DFT results

amorphous HfO2 with 6.7 OH per 100 Å² of surface, reaction [C4H9S]* + HfCpCl3 → Cl* + [C4H9S]Hf(C5H5)Cl2 (HfCpCl3 = trichloro(cyclopentadienyl)hafnium) at a full inhibitor layer of butanethiol (bound by BuSH + OH* → C4H9S* + H2O; 3.3 per nm²), less one molecule per cell,, 1.19 nm² periodic slab model / rev-vdW-DF2//r2SCAN+rVV10 (remark: not checked against measurements; an unconfirmed saddle; one patch of a glass that a learned potential made) / transition-state energy (relative to the separated reactants): -0.10 eV / activation barrier (from the adsorbed state): 1.19 eV
bare TiN(100), Co(CO)3(NO) adsorbed, 1.16 nm² cell / r2SCAN+rVV10 (remark: not checked against measurements; its electronic state is in doubt; the adsorbed molecule has a nearly broken bond) / molecular adsorption energy (negative if bound): -2.66 eV